Computed values

According to TASK on r2SCAN geometries, Si3Ge (P-4m2) with Be on 2.08% of the Si sites (7.5×10²⁰ cm⁻³) (ordered alloy, periodic array of neutral dopants, site beside 2 Si and 2 Ge, at the undoped r2SCAN lattice, site symmetry mm2, no spin-orbit coupling) (remark: the same calculation in HSE06 missed its lab check; another form is close in energy, and other methods may prefer it) has a theoretical hole-induced band gap change in the pristine host (jellium model, equal carrier density) of 0.034 eV, an optical mass of the pristine host at the same hole density with compensating jellium of 0.346 m0 and an unscreened plasmon energy of the undoped host at matched hole density in a homogeneous neutralizing background of 2.45 eV.
At the LAK on r2SCAN geometries level, GaSb (F-43m) with Be on 6.25% of the Ga sites (1.1×10²¹ cm⁻³) (periodic array of neutral dopants, at the undoped r2SCAN+rVV10 lattice, no spin-orbit coupling) (remark: the same calculation in HSE06 missed its lab check) shows a theoretical hole-induced band gap change in the pristine host (jellium model, equal carrier density) of -0.010 eV, a shift of the absorption edge to higher energy in the dopant-free host with the same number of holes in jellium of 0.694 eV, an optical mass of the pristine host at the same hole density with compensating jellium of 0.356 m0 and an unscreened plasmon energy of the undoped host at matched hole density in a homogeneous neutralizing background of 2.06 eV.
At the TASK on r2SCAN geometries level, Ca-doped GaAs (F-43m, 3.4×10²⁰ cm⁻³, 1.56% of Ga sites substituted) (non-SOC calculation, ordered array of neutral impurities, host at its undoped r2SCAN lattice constants) (remark: the same calculation in HSE06 missed its lab check) shows a theoretical hole-induced band gap change in the pristine host (jellium model, equal carrier density) of 0.004 eV, a shift of the absorption edge to higher energy in the dopant-free host with the same number of holes in jellium of 0.288 eV, an optical mass of the pristine host at the same hole density with compensating jellium of 0.385 m0 and an unscreened plasmon energy of the undoped host at matched hole density in a homogeneous neutralizing background of 1.11 eV.
According to r2SCAN, antimony-doped diamond (Fd-3m, 3.12% of C sites substituted, 5.5×10²¹ cm⁻³) (non-SOC calculation, ordered array of neutral impurities, host at its undoped r2SCAN lattice constants) (remark: the same calculation in HSE06 missed its lab check) has a theoretical Eg(charged) − Eg(neutral) for the undoped host with as many extra electrons in jellium of -0.029 eV, an electron optical effective mass (undoped host, same electron concentration, jellium background) of 0.467 m0 and an unscreened Drude plasma energy with the dopants replaced by jellium at the same free-electron density of 4.05 eV.
According to HSE06 on r2SCAN geometries, the F-43m phase of BAs with Ge-for-As substitution at 6.25% of the As positions (doping level 2.3×10²¹ cm⁻³) (non-SOC calculation, ordered array of neutral impurities, host at its undoped r2SCAN lattice constants) (remark: this method missed its lab check) has a theoretical hole-induced band gap change in the pristine host (jellium model, equal carrier density) of -0.035 eV, an optical mass of the pristine host at the same hole density with compensating jellium of 0.374 m0 and an unscreened plasmon energy of the undoped host at matched hole density in a homogeneous neutralizing background of 2.90 eV.
At the TASK on r2SCAN geometries level, Se-doped AlP (F-43m, 3.8×10²⁰ cm⁻³, 1.56% of P sites substituted) (non-SOC calculation, ordered array of neutral impurities, host at its undoped r2SCAN lattice constants) (remark: the same calculation in HSE06 missed its lab check) shows a theoretical Eg(charged) − Eg(neutral) for the undoped host with as many extra electrons in jellium of -0.026 eV, an electron optical effective mass (undoped host, same electron concentration, jellium background) of 0.371 m0 and an unscreened Drude plasma energy with the dopants replaced by jellium at the same free-electron density of 1.19 eV.
At the LAK on r2SCAN geometries level, hexagonal GaN (P63mc) with Zr substituting for 2.78% of the Ga atoms (1.2×10²¹ cm⁻³) (non-SOC calculation, ordered array of neutral impurities, host at its undoped r2SCAN lattice constants) (remark: the same calculation in HSE06 missed its lab check) shows a theoretical Eg(charged) − Eg(neutral) for the undoped host with as many extra electrons in jellium of -0.022 eV, an absorption-edge upshift ΔE (undoped host + jellium, same electron concentration n) of 1.471 eV, an electron optical effective mass (undoped host, same electron concentration, jellium background) of 0.459 m0 and an unscreened Drude plasma energy with the dopants replaced by jellium at the same free-electron density of 1.91 eV.
According to r2SCAN, MgZnO₂ in space group Pmc2₁ doped to 1.3×10²¹ cm⁻³ with H on the O sublattice (3.12% of sites) (ordered alloy, periodic array of neutral dopants, site beside 2 Mg and 2 Zn, at the undoped r2SCAN lattice, site symmetry m, no spin-orbit coupling) (remark: the same calculation in HSE06 missed its lab check; another form is close in energy, and other methods may prefer it) has a theoretical Eg(charged) − Eg(neutral) for the undoped host with as many extra electrons in jellium of -0.030 eV, an absorption-edge upshift ΔE (undoped host + jellium, same electron concentration n) of 1.085 eV, an electron optical effective mass (undoped host, same electron concentration, jellium background) of 0.505 m0 and an unscreened Drude plasma energy with the dopants replaced by jellium at the same free-electron density of 1.90 eV.
According to r2SCAN, AlP (F-43m) with Se on 6.25% of the P sites (1.5×10²¹ cm⁻³) (periodic array of neutral dopants, at the undoped r2SCAN lattice, no spin-orbit coupling) (remark: the same calculation in HSE06 missed its lab check) has a theoretical Eg(charged) − Eg(neutral) for the undoped host with as many extra electrons in jellium of -0.021 eV, an electron optical effective mass (undoped host, same electron concentration, jellium background) of 0.455 m0 and an unscreened Drude plasma energy with the dopants replaced by jellium at the same free-electron density of 2.15 eV.
At the HSE06 on r2SCAN geometries level, wurtzite CdSe, space group P6₃mc (No. 186), doped with Cl at 2.78% of the Se sites (4.9×10^20 cm^-3) (regular array of uncharged dopant atoms, r2SCAN+rVV10-optimized cell of the undoped host, spin-orbit effects omitted) (remark: this method missed its lab check) shows a theoretical Eg(charged) − Eg(neutral) for the undoped host with as many extra electrons in jellium of -0.058 eV, an absorption-edge upshift ΔE (undoped host + jellium, same electron concentration n) of 1.222 eV, an electron optical effective mass (undoped host, same electron concentration, jellium background) of 0.312 m0 and an unscreened Drude plasma energy with the dopants replaced by jellium at the same free-electron density of 1.47 eV.
At the r2SCAN level, the F-43m phase of BAs with Si-for-As substitution at 6.25% of the As positions (doping level 2.3×10²¹ cm⁻³) (non-SOC calculation, ordered array of neutral impurities, host at its undoped r2SCAN lattice constants) (remark: the same calculation in HSE06 missed its lab check) shows a theoretical hole-induced band gap change in the pristine host (jellium model, equal carrier density) of 0.038 eV, an optical mass of the pristine host at the same hole density with compensating jellium of 0.381 m0 and an unscreened plasmon energy of the undoped host at matched hole density in a homogeneous neutralizing background of 2.87 eV.
According to r2SCAN, Ge-doped BP (F-43m, 6.7×10²⁰ cm⁻³, 1.56% of P sites substituted) (non-SOC calculation, ordered array of neutral impurities, host at its undoped r2SCAN lattice constants) (remark: the same calculation in HSE06 missed its lab check) has a theoretical hole-induced band gap change in the pristine host (jellium model, equal carrier density) of 0.010 eV, an optical mass of the pristine host at the same hole density with compensating jellium of 0.395 m0 and an unscreened plasmon energy of the undoped host at matched hole density in a homogeneous neutralizing background of 1.53 eV.
According to TASK on r2SCAN geometries, the F-43m phase of BAs with Zn-for-B substitution at 3.12% of the B positions (doping level 1.1×10²¹ cm⁻³) (non-SOC calculation, ordered array of neutral impurities, host at its undoped r2SCAN lattice constants) (remark: the same calculation in HSE06 missed its lab check) has a theoretical hole-induced band gap change in the pristine host (jellium model, equal carrier density) of 0.020 eV, an optical mass of the pristine host at the same hole density with compensating jellium of 0.312 m0 and an unscreened plasmon energy of the undoped host at matched hole density in a homogeneous neutralizing background of 2.25 eV.
According to HSE06 on r2SCAN geometries, Na-doped CdTe (F-43m, 4.5×10²⁰ cm⁻³, 3.12% of Cd sites substituted) (regular array of uncharged dopant atoms, r2SCAN+rVV10-optimized cell of the undoped host, spin-orbit effects omitted) (remark: this method missed its lab check) has a theoretical hole-induced band gap change in the pristine host (jellium model, equal carrier density) of 0.000 eV, a shift of the absorption edge to higher energy in the dopant-free host with the same number of holes in jellium of 0.265 eV, an optical mass of the pristine host at the same hole density with compensating jellium of 0.591 m0 and an unscreened plasmon energy of the undoped host at matched hole density in a homogeneous neutralizing background of 1.03 eV.
At the LAK on r2SCAN geometries level, Al-doped MgZnO₂ (Pmc2₁) with 3.12% of the Zn sites replaced by Al (6.6×10²⁰ cm⁻³) (ordered alloy, neutral dopants in a periodic supercell, undoped r2SCAN lattice parameters, without SOC) (remark: the same calculation in HSE06 missed its lab check) shows a theoretical Eg(charged) − Eg(neutral) for the undoped host with as many extra electrons in jellium of -0.004 eV, an absorption-edge upshift ΔE (undoped host + jellium, same electron concentration n) of 0.742 eV, an electron optical effective mass (undoped host, same electron concentration, jellium background) of 0.440 m0 and an unscreened Drude plasma energy with the dopants replaced by jellium at the same free-electron density of 1.44 eV.
At the HSE06 on r2SCAN geometries level, InSb (F-43m) with Si on 6.25% of the Sb sites (9.0×10²⁰ cm⁻³) (periodic array of neutral dopants, at the undoped r2SCAN+rVV10 lattice, no spin-orbit coupling) (remark: this method missed its lab check) shows a theoretical hole-induced band gap change in the pristine host (jellium model, equal carrier density) of -0.018 eV, a shift of the absorption edge to higher energy in the dopant-free host with the same number of holes in jellium of 0.593 eV, an optical mass of the pristine host at the same hole density with compensating jellium of 0.394 m0 and an unscreened plasmon energy of the undoped host at matched hole density in a homogeneous neutralizing background of 1.78 eV.
At the TASK on r2SCAN geometries level, anatase TiO₂ (I41/amd) doped with W on 6.25% of the Ti sites (1.8×10²¹ cm⁻³) (non-SOC calculation, ordered array of neutral impurities, host at its undoped r2SCAN lattice constants) (remark: the same calculation in HSE06 missed its lab check) shows a theoretical Eg(charged) − Eg(neutral) for the undoped host with as many extra electrons in jellium of 0.207 eV, an electron optical effective mass (undoped host, same electron concentration, jellium background) of 1.46 m0 and an unscreened Drude plasma energy with the dopants replaced by jellium at the same free-electron density of 1.86 eV.
According to r2SCAN, R3m InGaZnO₄ with W substituted for 4% of the Ga atoms (4.9×10²⁰ cm⁻³) (separate Ga and Zn layers, neutral dopants (periodic supercell), pristine r2SCAN lattice, site symmetry 3m, spin-orbit coupling excluded) (remark: the same calculation in HSE06 missed its lab check; another form is close in energy, and other methods may prefer it) has a theoretical Eg(charged) − Eg(neutral) for the undoped host with as many extra electrons in jellium of -0.001 eV, an absorption-edge upshift ΔE (undoped host + jellium, same electron concentration n) of 0.795 eV, an electron optical effective mass (undoped host, same electron concentration, jellium background) of 0.354 m0 and an unscreened Drude plasma energy with the dopants replaced by jellium at the same free-electron density of 1.38 eV.
At the TASK on r2SCAN geometries level, InN (P63mc) with C on 1.39% of the In sites (4.5×10²⁰ cm⁻³) (periodic array of neutral dopants, at the undoped r2SCAN lattice, site symmetry m, no spin-orbit coupling) (remark: the same calculation in HSE06 missed its lab check) shows a theoretical Eg(charged) − Eg(neutral) for the undoped host with as many extra electrons in jellium of -0.024 eV, an absorption-edge upshift ΔE (undoped host + jellium, same electron concentration n) of 1.263 eV, an electron optical effective mass (undoped host, same electron concentration, jellium background) of 0.307 m0 and an unscreened Drude plasma energy with the dopants replaced by jellium at the same free-electron density of 1.41 eV.
According to r2SCAN on r2SCAN+rVV10 geometries, 2H-MoS2 (P63/mmc) with Sb on 2.08% of the S sites (7.7×10²⁰ cm⁻³) (bulk layered crystal, periodic array of neutral dopants, at the undoped r2SCAN+rVV10 lattice, no spin-orbit coupling) (remark: the same calculation in HSE06 missed its lab check) has a theoretical hole-induced band gap change in the pristine host (jellium model, equal carrier density) of 0.009 eV, an optical mass of the pristine host at the same hole density with compensating jellium of 0.861 m0 and an unscreened plasmon energy of the undoped host at matched hole density in a homogeneous neutralizing background of 1.11 eV.
According to LAK on r2SCAN geometries, InGaZnO4 (R3m) with Ge on 4% of the Zn sites (4.9×10²⁰ cm⁻³) (crystal with Ga and Zn in separate layers, periodic array of neutral dopants, at the undoped r2SCAN lattice, no spin-orbit coupling) (remark: the same calculation in HSE06 missed its lab check) has a theoretical Eg(charged) − Eg(neutral) for the undoped host with as many extra electrons in jellium of 0.012 eV, an absorption-edge upshift ΔE (undoped host + jellium, same electron concentration n) of 1.133 eV, an electron optical effective mass (undoped host, same electron concentration, jellium background) of 0.415 m0 and an unscreened Drude plasma energy with the dopants replaced by jellium at the same free-electron density of 1.81 eV.
At the TASK on r2SCAN geometries level, MgZnO₂ in space group Pmc2₁ doped to 2.6×10²¹ cm⁻³ with Ga on the Mg sublattice (12.5% of sites) (ordered alloy, neutral dopants in a periodic supercell, undoped r2SCAN lattice parameters, without SOC) (remark: the same calculation in HSE06 missed its lab check) shows a theoretical Eg(charged) − Eg(neutral) for the undoped host with as many extra electrons in jellium of -0.184 eV, an absorption-edge upshift ΔE (undoped host + jellium, same electron concentration n) of 1.350 eV, an electron optical effective mass (undoped host, same electron concentration, jellium background) of 0.593 m0 and an unscreened Drude plasma energy with the dopants replaced by jellium at the same free-electron density of 2.48 eV.
According to LAK on r2SCAN geometries, Be-doped InSb (F-43m, 4.5×10²⁰ cm⁻³, 3.12% of In sites substituted) (regular array of uncharged dopant atoms, r2SCAN+rVV10-optimized cell of the undoped host, spin-orbit effects omitted) (remark: the same calculation in HSE06 missed its lab check) has a theoretical hole-induced band gap change in the pristine host (jellium model, equal carrier density) of -0.002 eV, a shift of the absorption edge to higher energy in the dopant-free host with the same number of holes in jellium of 0.397 eV, an optical mass of the pristine host at the same hole density with compensating jellium of 0.381 m0 and an unscreened plasmon energy of the undoped host at matched hole density in a homogeneous neutralizing background of 1.28 eV.
According to TASK on r2SCAN geometries, GaP (F-43m) with Se on 1.56% of the P sites (3.9×10²⁰ cm⁻³) (periodic array of neutral dopants, at the undoped r2SCAN lattice, no spin-orbit coupling) (remark: the same calculation in HSE06 missed its lab check) has a theoretical Eg(charged) − Eg(neutral) for the undoped host with as many extra electrons in jellium of -0.013 eV.
According to r2SCAN, AlP (F-43m) with Zn on 1.56% of the Al sites (3.8×10²⁰ cm⁻³) (periodic array of neutral dopants, at the undoped r2SCAN lattice, no spin-orbit coupling) (remark: the same calculation in HSE06 missed its lab check) has a theoretical hole-induced band gap change in the pristine host (jellium model, equal carrier density) of 0.013 eV, an optical mass of the pristine host at the same hole density with compensating jellium of 0.628 m0 and an unscreened plasmon energy of the undoped host at matched hole density in a homogeneous neutralizing background of 0.913 eV.
At the r2SCAN level, chlorine-doped anatase TiO₂ (I41/amd), 0.781% O-site substitution, 4.6×10²⁰ cm⁻³ (periodic neutral doping, host r2SCAN lattice, single mirror plane at the site, without spin-orbit coupling) (remark: the same calculation in HSE06 missed its lab check; another form is close in energy, and other methods may prefer it) shows a theoretical Eg(charged) − Eg(neutral) for the undoped host with as many extra electrons in jellium of 0.021 eV, an electron optical effective mass (undoped host, same electron concentration, jellium background) of 0.773 m0 and an unscreened Drude plasma energy with the dopants replaced by jellium at the same free-electron density of 0.903 eV.
According to r2SCAN, Mg-doped GaSb (F-43m, 2.7×10²⁰ cm⁻³, 1.56% of Ga sites substituted) (regular array of uncharged dopant atoms, r2SCAN+rVV10-optimized cell of the undoped host, spin-orbit effects omitted) (remark: the same calculation in HSE06 missed its lab check) has a theoretical hole-induced band gap change in the pristine host (jellium model, equal carrier density) of 0.000 eV, a shift of the absorption edge to higher energy in the dopant-free host with the same number of holes in jellium of 0.308 eV, an optical mass of the pristine host at the same hole density with compensating jellium of 0.305 m0 and an unscreened plasmon energy of the undoped host at matched hole density in a homogeneous neutralizing background of 1.12 eV.
At the LAK on r2SCAN geometries level, In2O3 (Ia-3) with Ta on 1.56% of the In sites (4.8×10²⁰ cm⁻³) (periodic array of neutral dopants, site beside 6 O, at the undoped r2SCAN lattice, site symmetry 2, no spin-orbit coupling) (remark: the same calculation in HSE06 missed its lab check; another form is close in energy, and other methods may prefer it) shows a theoretical Eg(charged) − Eg(neutral) for the undoped host with as many extra electrons in jellium of -0.005 eV, an absorption-edge upshift ΔE (undoped host + jellium, same electron concentration n) of 1.180 eV, an electron optical effective mass (undoped host, same electron concentration, jellium background) of 0.392 m0 and an unscreened Drude plasma energy with the dopants replaced by jellium at the same free-electron density of 1.83 eV.
At the TASK on r2SCAN geometries level, In₂O₃ (cubic, Ia-3) with a substitutional Cl content of 4.8×10²⁰/cm³ (1.04% of O lattice sites) (non-SOC calculation, ordered array of neutral impurities, host at its undoped r2SCAN lattice constants) (remark: the same calculation in HSE06 missed its lab check) shows a theoretical Eg(charged) − Eg(neutral) for the undoped host with as many extra electrons in jellium of -0.025 eV, an absorption-edge upshift ΔE (undoped host + jellium, same electron concentration n) of 0.746 eV, an electron optical effective mass (undoped host, same electron concentration, jellium background) of 0.344 m0 and an unscreened Drude plasma energy with the dopants replaced by jellium at the same free-electron density of 1.38 eV.
At the TASK on r2SCAN geometries level, cubic SrTiO₃ (Pm-3m) with Ta at 12.5% of the Ti positions and a dopant density of 2.1 × 10²¹ /cm³ (non-SOC calculation, ordered array of neutral impurities, host at its undoped r2SCAN lattice constants) (remark: the same calculation in HSE06 missed its lab check; forms that distort the whole host were lower) shows a theoretical Eg(charged) − Eg(neutral) for the undoped host with as many extra electrons in jellium of 0.203 eV, an electron optical effective mass (undoped host, same electron concentration, jellium background) of 0.807 m0 and an unscreened Drude plasma energy with the dopants replaced by jellium at the same free-electron density of 1.89 eV.
At the LAK on r2SCAN+rVV10 geometries level, substitutionally Ta-doped HfS₂ (P-3m1, 11.1% of Hf sites, 1.7×10²¹ cm⁻³) (neutral dopants periodically arranged in the layered bulk, cell fixed to the undoped r2SCAN+rVV10 one, spin-orbit interaction omitted) (remark: the same calculation in HSE06 missed its lab check) shows a theoretical Eg(charged) − Eg(neutral) for the undoped host with as many extra electrons in jellium of 0.033 eV, an electron optical effective mass (undoped host, same electron concentration, jellium background) of 0.751 m0 and an unscreened Drude plasma energy with the dopants replaced by jellium at the same free-electron density of 1.74 eV.
According to TASK on r2SCAN geometries, Se-doped GaP (F-43m, 7.7×10²⁰ cm⁻³, 3.12% of P sites substituted) (non-SOC calculation, ordered array of neutral impurities, host at its undoped r2SCAN lattice constants) (remark: the same calculation in HSE06 missed its lab check) has a theoretical Eg(charged) − Eg(neutral) for the undoped host with as many extra electrons in jellium of -0.023 eV.